LiPbI3 (P2_1/m) was studied in HSE06 hybrid DFT, where its calculated least direct gap equals 3.42 eV. Within r2SCANh, Ag4TeS5 (I4/m) is found to have a volume of 19.4 Å³ per atom. Within r2SCAN+rVV10, Bi2O2(TeO3) (Aem2) is found to have an exfoliation energy of 39.23 meV/Å². Within r2SCAN meta-GGA, Ti6TlSn (Pm-3) is found to have a largest atomic moment of 0.81 μB, a magnetisation of 0.54 T, a size of the spin polarisation at Fermi level of 23 % and a lead of parallel spins over the best other order of 6 meV per magnetic atom. Within DFT (PBEsol), Ca2Ag2Hg (C2/m) is found to have a bulk modulus of 50 GPa. CsGaP (P2_1/c) was studied in r2SCAN+rVV10, where its bulk modulus equals 24 GPa. CaB2O6 (Immm) was studied in r2SCAN meta-GGA, where its magnetic moment equals 0.00 μB per atom. scheelite-type BaMoO4 was studied in r2SCANh, where its formation energy equals -2.74 eV per atom. In experiments on it, the formation enthalpy is -1545.6 kJ/mol, or -2.6698 eV/atom (precipitated). The (010) surface of Sr2La2O5 (Cmce) (on: cation) was studied in r2SCAN meta-GGA (remark: with the H2O split), where its adsorption energy of H2O on a metal or metalloid ion equals -1.91 eV. CuCdAlTe3 (Cc) was studied in r2SCAN meta-GGA, where its volume equals 29.7 Å³ per atom. Within r2SCAN+rVV10, the (1-30) surface of RhCd12As23 (P1) (remark: may be polar) is found to have a surface energy of 0.65 J/m². Within r2SCAN meta-GGA, CsYZnTe3 (Cmcm) is found to have a formation energy of -1.32 eV per atom. Within r2SCAN meta-GGA, a neutral vacancy on the O sublattice in Hf3GeO8 (I-42m) (in the oxygen-rich limit) is found to have a formation energy of 4.41 eV. Ba2Zr3S8 (C2/m) was studied in r2SCAN+rVV10, where its formation energy equals -2.03 eV per atom. The (110) surface of Gd3GaO6 (Cmc2_1) was studied in the study of adsorption in HSE06+D4 (starting from r2SCAN+U's structures), where its adsorption energy of CO by HSE06+D4 equals -0.44 eV. Within HSE06 hybrid DFT, Ba3Ga2N4 (Pnna) is found to have a calculated band gap of 2.67 eV. CaMgAl (Imma) was studied in r2SCAN+rVV10, where its calculated band gap equals 0.00 eV. Within r2SCAN meta-GGA, a neutral vacancy on the O sublattice in double perovskite Ca3TeO6 is found to have a change of the net moment by a vacancy of 0.00 μB. Within r2SCAN, of the electrons alone, at long wavelengths, Na2Ti4O9 (C2/m) is found to have a birefringence of 0.285 and a refractive index of 2.046. BaGe2O5 (Cmce) was studied in HSE06 hybrid DFT, where its calculated least direct gap equals 3.96 eV, its density equals 6.12 g/cm³ and its energy above competing phases equals 59 meV/atom. Within r2SCAN+rVV10, RbAuBi2 (Cmcm) is found to have a magnetic moment of 0.00 μB per atom. Within r2SCAN meta-GGA, CaZrAs2 (R-3m) is found to have a volume of 23.1 Å³ per atom. Rh7B3 (P6_3mc) was studied in r2SCAN meta-GGA, where its volume equals 11.6 Å³ per atom. Within r2SCAN meta-GGA, HfZr3O (R-3) is found to have a formation energy of -1.21 eV per atom.